[HSE] cubic Sc2O3 in Ia-3, vacancy-assisted diffusion of substitutional fluorine on oxygen sites, path: the lowest for long-range travel, charge +3 (remark: the pair may not be bound; not checked against measurements): migration barrier = 1.11 eV
[DD-PBE0 on HSE06 geometries] monoclinic ZrO2, Ga_Zr-N_O pair, charge +1, spin 1/2, on the O site with 3 Zr at a mean 2.09 Å, about C1 symmetry, nucleus: Zr with 7 O at 2.02 to 2.37 Å, 3.29 Å from the atom with the most spin (remark: this charge is never the stable one; the isotropic part lacks core polarization): axial ⁹¹Zr hyperfine coupling b (A∥ = a + 2b) = -2.07 MHz
[optB88-vdW//rev-vdW-DF2] the reaction TiO(CH3CH(CH3)O)2* → Ti(CH3CH(CH3)O)2* + O* on N/Ti-terminated TiN(100) (remark: this method puts whole depositions too far uphill): reaction energy (each species adsorbed separately) = 1.73 eV
[rev-vdW-DF2] clean copper (110) surface, ordered monolayer of the phosphonic acid C8H19O3P (R-PO(OH)2 → RPO3H* + ½ H2, R = octyl), coverage 3.72 molecules nm⁻², 1 per surface cell (remark: not checked against measurements): work function of the uncoated surface = 4.73 eV
[r²SCAN] gallium zinc oxide (amorphous, 1 Ga per 5 Zn), O atom (bonded to 1 Ga and 2 Zn; 2.69 Å from the defect) at an O vacancy (charge 0; the missing O was bonded to 2 Ga and 1 Zn; nearest metals Ga at 1.3 Å, Ga at 1.5 Å, Zn at 2.6 Å, Zn at 3.1 Å and Zn at 3.1 Å) (remark: such values missed their lab check; a learned potential made the glass): quadrupole coupling C_Q of ¹⁷O = 4.83 MHz, field-gradient asymmetry η = 0.12
[r²SCAN] bixbyite In2O3, C_O-Mo_In pair, charge +1, on the In site with 6 O at 2.13 to 2.23 Å, atom: C with 1 Mo at 1.78 Å and 3 In at 2.30 to 2.42 Å, part of the defect: Bader charge of C (ground state) = -1.16 e
[r²SCAN] W-site P at the commensurate WSi2(110)/TaN(0001) heterointerface, with tetragonal WSi2 and Ta-terminated TaN of WC type, W-site substitutional solute 0.5 Å off the interface plane, 1 solute per 0.71 nm², 4:9 surface-cell ratio, 0.2° in-plane rotation, TaN under 3.1% and 2.3% strain (remark: not checked against measurements; an idealized interface, with no sites tried inside the TaN; the solute relaxes over 1 Å off that site): segregation energy from a substitutional site in bulk WSi2 (negative if bound) = -2.38 eV
[r²SCAN] cubic CoAl in Pm-3m, uniaxial tension along [111] superimposed on a constant hydrostatic pressure of 8 GPa, other stress components relaxed, stress and strain relative to the hydrostatic state (remark: run without spin, though a magnetic state lies lower at the highest stress): true tensile stress (at 15% tensile strain) = 34.8 GPa, true tensile stress (at 17.5% tensile strain) = 36.6 GPa, true tensile stress (at 20% tensile strain) = 37.9 GPa, true tensile stress (at 22.5% tensile strain) = 38.6 GPa, true tensile stress (at 25% tensile strain) = 38.9 GPa, true tensile stress (at 27.5% tensile strain) = 39.0 GPa
[r²SCAN molecular dynamics] initially bare Ge(100), with buckled dimers (p(2×2)), then modified (added Br: 6.3 per nm²), recoil ejection of GeBr from the surface, kick along the outward normal to the group GeBr as a whole, which has 3 Ge-Ge bonds to the surface and whose Ge lies 2.18 Å below the highest atom, 1.28 nm² cell at 0 K, one trajectory after a recoil of 7.012 eV: force pulling the GeBr back (at 190.74 fs) = 0.77 eV/Å, force pulling the GeBr back (at 240.33 fs) = 0.28 eV/Å, force pulling the GeBr back (at 295.15 fs) = 0.23 eV/Å
[rev-vdW-DF2] hydroxylated m-HfO2(-111) (2.3 terminal OH and 2.3 μ-OH per nm²), band of the antisymmetric Si-C stretch of CH3 bonded to Si (mixed with the rock of CH3 bonded to Si; 2 modes per cell) at the reacting site after the step O-H* + SiMe3Cl → O-SiMe3* + HCl, A_cell = 1.3 nm² (remark: the product may have lower forms): mean length of the stretching bonds = 1.880 Å
[r²SCAN+rVV10] Hf0.5Zr0.5O2 in the antipolar Pbca structure, dual-substituted on the cation sublattice with 12.5% Al and 6.25% W, σ = 0, single SQS configuration, Hf13Zr13Al4W2O64: effective coordination number of Al = 5.1, mean bond length of Al = 1.950 Å, effective coordination number of Hf = 6.8, mean bond length of Hf = 2.129 Å, effective coordination number of Zr = 6.7, mean bond length of Zr = 2.137 Å
[LAK on r²SCAN geometries] amorphous Ga2O3, Ga atom (bonded to 4 O; 3.25 Å from the defect) at an O vacancy (charge +2; the missing O was bonded to 3 Ga; nearest metals Ga at 1.6 Å, Ga at 2.5 Å, Ga at 2.7 Å, Ga at 3.2 Å and Ga at 3.3 Å) (remark: such values missed their lab check; a learned potential made the glass): quadrupole coupling C_Q of ⁷¹Ga = 11.2 MHz
[binary-encounter-Bethe (BEB) theory on Hartree-Fock orbitals with an ωB97M-V threshold] gaseous SiMe2(CF3), name: dimethyl(trifluoromethyl)silicon (remark: this method missed its lab check): peak total electron-impact ionization cross section = 12.5 Å²
[r²SCAN] indium gallium oxide (amorphous, 1 In per 5 Ga), O atom (bonded to 1 In and 2 Ga; 3.48 Å from the defect) at an O vacancy (charge +2; the missing O was bonded to 3 Ga; nearest metals Ga at 1.7 Å, Ga at 2.1 Å, Ga at 2.2 Å, Ga at 2.5 Å and Ga at 3.3 Å) (remark: not checked against measurements; a learned potential made the glass; without the cell's charged background, about 0.2 eV higher per unit of positive charge; with the core hole its sign may differ): initial-state O 1s binding-energy shift (relative to its element's mean in the defect-free film) = 0.29 eV, initial-state O 1s binding-energy shift (relative to the same atom without the defect) = -0.28 eV
[DD-r²SCAN] rutile SnO2 in P4_2/mnm, C_O, total magnetic moment 1 μB for q = +5 and 0 μB for q = +4, metastable configuration at q = +5 (remark: it has rearranged away from the named sites; one charge is never the lowest (negative U); the same atoms are lower as another defect; a lower electronic state was found; an unsure charge correction; such values missed their lab check): relaxation energy (charge +5, from the geometry of charge +4) = 1.88 eV, Huang Rhys factor (charge +5, from the geometry of charge +4) = 68, effective phonon energy (charge +5, along the +5/+4 configuration coordinate) = 25 meV, relaxation energy (charge +4, from the geometry of charge +5) = 1.50 eV, Huang Rhys factor (charge +4, from the geometry of charge +5) = 42, effective phonon energy (charge +4, along the +5/+4 configuration coordinate) = 32 meV
[r²SCAN on HSE06 geometries] AlN, Ag_Al, charge +1, spin 3/2, about C3v symmetry, nucleus: Al with 4 N at 1.87 to 1.90 Å, 3.13 Å from the atom with the most spin, mean of 3 alike (remark: the isotropic part lacks core polarization): isotropic ²⁷Al hyperfine coupling a = -4.75 MHz, axial ²⁷Al hyperfine coupling b (A∥ = a + 2b) = 0.42 MHz